Simulation summary

crystal & symmetry & functional & heat of formation [eV atom⁻¹] \\
\hline
Mg$_{2}$TlSn$_{2}$As$_{5}$ & P1 & r2SCAN & -0.30 \\